First-principles data

Calculations on Co₅Zn₈ (space group I4̄3m) with RPBE yield a theoretical VBM–CBM gap of 0.00 eV.